Calculated properties

Crystal  System  Method  Remark  Result
reaction between H$_{3}$PO$_{4}$ and Y(OH)$_{2}$(OHf(OH)$_{3}$)(H$_{2}$O) forming P(O)(OH)$_{2}$(OHf(OH)$_{3}$) and Y(OH)$_{3}$(H$_{2}$O) in aqueous solution  1 mol dm⁻³ in pure water, undissociated forms, no explicit solvent  LC-ωPBE-D3(BJ)/SMD//B3LYP-D4  checked against only a few measurements  Gibbs energy of reaction at 25 °C -17.8 kJ/mol
the aqueous reaction H2O2 + SiF(OH)2(NHSiH3) → SiH3(NH2) + SiF(OH)2(OOH)  undissociated molecules at 1 mol/L in pure water, no explicit solvent  r2SCAN-D4/SMD//B3LYP-D4  checked against only a few measurements  Gibbs energy of reaction at 25 °C -11.1 kJ/mol
H$_{2}$O$_{2}$ + SiH$_{2}$(OH)(SiH$_{3}$) → H$_{2}$O + SiH(OH)$_{2}$(SiH$_{3}$) (in water)  1 mol dm⁻³ in pure water, undissociated forms, no explicit solvent  r2SCAN-D4/SMD//B3LYP-D4  checked against only a few measurements  Gibbs energy of reaction at 25 °C -431.9 kJ/mol
aqueous reaction H2O2 + H4O4Si2 (SMILES O[Si]1(O)O[SiH2]O1) → Si(OH)2(OOH)(OSiH2OH)  1 mol dm⁻³ in pure water, undissociated forms, no explicit solvent  ωB97M-V/SMD//B3LYP-D4  checked against only a few measurements  Gibbs energy of reaction at 25 °C -55.4 kJ/mol; electronic energy of reaction -99.0 kJ/mol